Simulation summary

compound, space group, system, method, remark, result
HfZrO4, Pc, "C on O's site next to Sr on Hf's site, an ordered alloy, in its lowest form at each charge", HSE06, the supercell may bias an open shell's anisotropy; its two charges lie on unlike sites or axes; not checked against measurements, transition level above the valence band top at a hydrostatic volume change of -1.5% (-1/-2) 3.535 eV; transition level above the valence band top at a hydrostatic volume change of +1.5% (-1/-2) 3.488 eV; transition level above the valence band top at -2% biaxial strain in the (001) plane (-1/-2) 3.456 eV; transition level above the valence band top at -1% strain under uniaxial stress along [100] (-1/-2) 3.500 eV; transition level above the valence band top at +1% strain under uniaxial stress along [100] (-1/-2) 3.516 eV
wurtzite AlN, -, "magnesium-zinc pair (Mg_{Al}–Zn_{Al}), energetically preferred configuration in each charge state", HSE06, the spin is unsure; not checked against measurements, transition level above the valence band top at a hydrostatic volume change of -1.5% (+1/0) 0.155 eV; transition level above the valence band top at a hydrostatic volume change of +1.5% (+1/0) 0.177 eV; transition level above the valence band top at -2% biaxial strain in the (001) plane (+1/0) 0.293 eV; transition level above the valence band top at +2% biaxial strain in the (001) plane (+1/0) 0.072 eV; transition level above the valence band top at -1% strain under uniaxial stress along [100] in the most favourable orientation (+1/0) 0.195 eV; transition level above the valence band top at +1% strain under uniaxial stress along [100] in the most favourable orientation (+1/0) 0.135 eV
3C-SiC, "F-43m, cubic", "aluminum-boron pair (Al_{Si}–B_{C}), energetically preferred configuration in each charge state", HSE06, not checked against measurements, transition level above the valence band top at a hydrostatic volume change of -1.5% (0/-1) 1.039 eV; transition level above the valence band top at a hydrostatic volume change of +1.5% (0/-1) 1.033 eV; transition level above the valence band top at -2% biaxial strain in the (001) plane in the most favourable orientation (0/-1) 1.004 eV; transition level above the valence band top at +2% biaxial strain in the (001) plane in the most favourable orientation (0/-1) 0.905 eV; transition level above the valence band top at -1% strain under uniaxial stress along [110] in the most favourable orientation (0/-1) 0.997 eV; transition level above the valence band top at +1% strain under uniaxial stress along [110] in the most favourable orientation (0/-1) 1.011 eV
monoclinic HfO2, P21/c, "Ba on Hf's site next to Nb on Hf's site, in its lowest form at each charge", HSE06, the supercell may bias an open shell's anisotropy; not checked against measurements, transition level above the valence band top at a hydrostatic volume change of -1.5% (-1/-2) 4.293 eV; transition level above the valence band top at a hydrostatic volume change of +1.5% (-1/-2) 4.248 eV; transition level above the valence band top at +2% biaxial strain in the (001) plane (-1/-2) 4.163 eV; transition level above the valence band top at -1% strain under uniaxial stress along [100] (-1/-2) 4.303 eV; transition level above the valence band top at +1% strain under uniaxial stress along [100] (-1/-2) 4.222 eV